DFT results

Within r2SCAN-D4/SMD//B3LYP-D4, the aqueous cleavage of the Ge-O bond of Ge(OH)3-OSiH3 (a cluster model of SiGe's oxide) by HBr (3 further explicit waters, etchant at 1 mol/L, its parts already together, associative path) (remark: this method missed its lab check) is found to have a ΔG of the reactant complex vs. separated reactants (25 °C) of 13.2 kJ/mol, a Gibbs energy of the addition intermediate at 25 °C measured from the isolated reactants of 41.4 kJ/mol, a Gibbs free energy of TS2 (Ge–O bond cleavage) relative to the separated reactants at 25 °C of 45.8 kJ/mol and a product-complex free energy at 25 °C, referenced to the free reactants of 24.7 kJ/mol. An O atom (bonded to 1 In, 1 Ga and 1 Zn at 1.91 to 2.17 Å) in a-InGaZnO4 at a low density of 5.24 g/cm³ (defect-free quenched configuration #1) was studied in r2SCAN with semicore states (remark: such values missed their lab check; a learned potential made the glass), where its ¹⁷O quadrupole coupling constant (C_Q) equals 4.65 MHz. Tricarbonyl(trimethylenemethane)ruthenium adsorbed on a full inhibitor layer of pyridine (bound by pyridine → C5H4N* + H*; 3.8 per nm²) on bare C54 TiSi2(001) surface (surface cell area 1.57 nm², p = 10 Pa) was studied in transition-state theory on rev-vdW-DF2//r2SCAN+rVV10 (remark: not checked against measurements; the slab has a lower form; with estimated vibrations), where its log10 of the equilibrium site occupancy (fraction of sites) by the intact molecule at 250 °C, neglecting reactions equals -8.9. CH2CH on Ir(111) with 7.8 preadsorbed CH per nm² (slab area 1.03 × 10⁻¹⁴ cm² per cell) was studied in rev-vdW-DF2 (remark: this method missed its lab check on clean surfaces), where its formation energy referenced to gas-phase CH4 and H2 equals 1.71 eV.